Computed values

* diamond cubic Si (space group Fd3̄m), pair made of a substitutional Al dopant and O in an interstitial position (Al_Si–Oᵢ), charge 0, spin 1/2, about Cs symmetry, nucleus: Si with 4 Si at 2.36 to 2.37 Å, 3.66 Å from the atom with the most spin, mean of 2 alike: DFT-HSE06 (remark: this charge is never the stable one; probably depends on the cell's size; sensitive to the k-mesh; the isotropic part lacks core polarization) weakest principal silicon-29 hyperfine coupling -3.71 MHz, ²⁹Si A-tensor principal component of second-largest magnitude -4.09 MHz, largest-magnitude principal component of A(²⁹Si) -15.3 MHz